formula; symmetry; system; method; result
zinc aluminum sulfide; I-4, #82; at 300 kelvin; r2SCAN; "lattice contribution to the thermal conductivity parallel to a 14 W m-1 K-1; lattice thermal conductivity along the b axis 14 W m-1 K-1; lattice part of the thermal conductivity along c 15 W m-1 K-1"
Cu2MgSiSe4; I-42m; at 600 K; r2SCAN; "phonon thermal conductivity (κ_ph) 2.1 W m-1 K-1; lattice thermal conductivity without isotope scattering 2.1 W m-1 K-1; phonon thermal conductivity for a grain size of 100 nm 1.3 W m-1 K-1; lattice heat diffusivity 1.1 mm²/s; C_V per unit volume 1.85 MJ/(m³ K); heat-capacity-weighted anharmonic phonon linewidth as a percentage of frequency 5.7"
manganese(II) metasilicate clinopyroxene; -; at 300 kelvin; r2SCAN+U; "phonon thermal conductivity (κ_ph) 3.8 W m-1 K-1; lattice thermal conductivity without isotope scattering 3.8 W m-1 K-1; phonon thermal conductivity for a grain size of 100 nm 2.9 W m-1 K-1; lattice heat diffusivity 1.5 mm²/s; C_V per unit volume 2.46 MJ/(m³ K); heat-capacity-weighted anharmonic phonon linewidth as a percentage of frequency 2.4"
CdPt3O6; Cmmm, #65; at 300 kelvin; r2SCAN; "lattice contribution to the thermal conductivity parallel to a 40 W m-1 K-1; lattice thermal conductivity along the b axis 34 W m-1 K-1; lattice part of the thermal conductivity along c 52 W m-1 K-1"
βII-lithium zinc orthosilicate; -; at 600 kelvin; r2SCAN; "phonon thermal conductivity (κ_ph) 6.7 W m-1 K-1; lattice thermal conductivity without isotope scattering 6.8 W m-1 K-1; phonon thermal conductivity for a grain size of 100 nm 4.6 W m-1 K-1; lattice heat diffusivity 1.8 mm²/s; C_V per unit volume 3.66 MJ/(m³ K); heat-capacity-weighted anharmonic phonon linewidth as a percentage of frequency 2.9"
CrTiWO6; P4_2nm, #102; at 600 kelvin; r2SCAN+U; "phonon thermal conductivity (κ_ph) 4.5 W m-1 K-1; lattice thermal conductivity without isotope scattering 4.5 W m-1 K-1; phonon thermal conductivity for a grain size of 100 nm 3.5 W m-1 K-1; lattice heat diffusivity 1.3 mm²/s; C_V per unit volume 3.58 MJ/(m³ K); heat-capacity-weighted anharmonic phonon linewidth as a percentage of frequency 5.2"
Ca2Ag3RuO6; C2/m, #12; at 300 kelvin; r2SCAN; "lattice contribution to the thermal conductivity parallel to a 5.6 W m-1 K-1; lattice thermal conductivity along the b axis 5.5 W m-1 K-1; lattice part of the thermal conductivity along c 9.1 W m-1 K-1"
La4N2Te3; C2/m, #12; at 600 kelvin; r2SCAN+rVV10; "lattice contribution to the thermal conductivity parallel to a 0.60 W m-1 K-1; lattice thermal conductivity along the b axis 1.6 W m-1 K-1; lattice part of the thermal conductivity along c 0.72 W m-1 K-1"